Calculated properties

According to DFT-PBEsol, a neutral V_Se center in gray selenium (Se) (27-site supercell, all Δμ = 0 relative to the elemental phases) (remark: doubtful) has a formation enthalpy of 1.23 eV.
At the MACE-MPA-0+D3(BJ) (machine-learned potential) level, a neutral V_Hf center (site 1 of 2) in Hf₃ZrO₈ [Amm2, orthorhombic] (24-site supercell, all Δμ = 0 relative to the elemental phases) shows a formation enthalpy of 16.82 eV.
At the MACE-MPA-0 (machine-learned potential) level, a neutral Sn interstitial in Pb2TiSnO6 [I4mm] (30-atom cell, from the pure elements) shows a formation enthalpy of 5.43 eV.
At the optB86b-vdW level, a neutral V_Si center (next to 1 Si and 3 Sn) in Si₄Ge₃Sn [P3m1, trigonal] (32-site supercell, all Δμ = 0 relative to the elemental phases) (remark: doubtful: it includes the strain energy of another functional's geometry) shows a formation enthalpy of 0.66 eV.
At the DFT (LDA) level, a neutral V_Ge center (site 3 of 3) in Si₂CGe [Pm, monoclinic] (24-site supercell, all Δμ = 0 relative to the elemental phases) (remark: doubtful: it includes the strain energy of another functional's geometry) shows a formation enthalpy of 1.38 eV.
According to r²SCAN+SOC, a neutral V_P center in Ta₂AsP [P-6m2, hexagonal] (36-site supercell, all Δμ = 0 relative to the elemental phases) (remark: doubtful: it includes the strain energy of another functional's geometry) has a formation enthalpy of 4.79 eV.
At the SCAN level, a neutral Nᵢ center in Y₃ScIn₂N₆ [Pmmm, orthorhombic] (24-site supercell, all Δμ = 0 relative to the elemental phases) (remark: doubtful: it includes the strain energy of another functional's geometry) shows a formation enthalpy of 1.42 eV.
According to SevenNet-0 (machine-learned potential), a neutral In-on-Al antisite in InAlO3 [R32] (40-atom cell, from the pure elements) has a formation enthalpy of 3.71 eV.
At the AM05 level, a neutral V_Hg center (site 4 of 4) in Hg₂ZnTe₃ [P1, triclinic] (24-site supercell, all Δμ = 0 relative to the elemental phases) (remark: doubtful: it includes the strain energy of another functional's geometry) shows a formation enthalpy of 1.62 eV.
At the DFT-PBEsol level, a neutral Bᵢ center in FeB-type hafnium monosilicide (32-atom host supercell, Hf-rich regime) shows a formation enthalpy of 1.75 eV.
At the PET-OMat-S (machine-learned potential) level, a neutral V_Na center in sodium sulfate-V (42-site supercell, all Δμ = 0 relative to the elemental phases) shows a formation enthalpy of 3.94 eV.
According to r²SCAN+rVV10, a neutral Al vacancy (site 1 of 2) in GaAl3O6 [R-3] (40-atom cell, from the pure elements) (remark: doubtful: it includes the strain energy of another functional's geometry) has a formation enthalpy of 13.45 eV.